compound; space group; case; method; remark; result
CrB2; P63/mmc, #194; -; HISS; -; DOS near EF (about ±0.4 eV) 0.176 states/eV per atom
AgTeF6; Fm-3m, #225; +2.4% biaxial strain in the (111) plane, other dimensions held; HISS; without LO-TO splitting; highest-frequency Γ mode without LO–TO splitting 533 cm-1
CaPtGaAl2; I4mm, #107; -; WC; -; DOS near EF (about ±0.2 eV) 0.409 states/eV per atom
ThCr2Si2-type SrRh2As2; -; -; r2SCAN; -; volume 20 Å^3/atom
K2AuCuTe2; C2/m, #12; -; r2SCAN+D4; doubtful: it includes the strain energy of another functional's geometry; E_form -0.7 eV/atom
KAgF6; R-3m, #166; -; PBEsol; -; low-frequency dielectric constant 6
ScBiS3; P21/m, #11; -; PBE0; -; volume 26 Å^3/atom
CdHgZn2Se4; P3m1, #156; -; r2SCAN; -; volume 26 Å^3/atom
YNi2Ga; P63/mmc, #194; -; PBEsol; -; "lowest optical phonon frequency at Γ (imaginary shown as negative) 79.40 cm-1; ρph(300 K) in the ab plane 12.42 μΩ-cm; e-ph resistivity at 300 K (I ∥ c) 24.77 μΩ-cm; electron-phonon coupling constant λ 0.323; electronic mean free path at T = 300 K 7.447 nm"
Ba2CdF6; Immm, #71; -; r2SCAN+rVV10; -; conduction-band effective mass 0.57 m₀
Al2PAs; P-4m2; at 4 GPa; GLLB-SC; -; calculated VBM–CBM gap 2.1 eV
Sc2AgZn; P4/mmm; -; r2SCAN; -; "ρph(300 K) in the ab plane 23.58 μΩ-cm; e-ph resistivity at 300 K (I ∥ c) 38.30 μΩ-cm; electron-phonon coupling constant λ 0.324; electronic mean free path at T = 300 K 5.418 nm"
Os3Al; Fm-3m, #225; -; AM05; -; volume 14 Å^3/atom
MoRh2; Immm, #71; -; LDA; -; "DOS near EF (about ±0.2 eV) 1.087 states/eV per atom; mean carrier speed at the Fermi energy 3.830 10⁵ m/s"
Sr2NiSi3; Pmm2; -; PBEsol; -; electron-phonon resistivity at 300 K 31 μΩ-cm
Ta3In; P4/mmm, #123; -2.4% biaxial strain in the (100) plane; mBEEF; -; calculated VBM–CBM gap 0.0 eV